First-principles data

β-silicon nitride, phosphorus atom occupying a silicon lattice site neighboring interstitial oxygen, charge 0, spin 1/2, about Cs symmetry by HSE06 → total spin population on the N atoms 0.98 electrons, total spin population on the O atoms 0.00 electrons, total spin population on the P atoms 0.00 electrons, total spin population on the Si atoms 0.02 electrons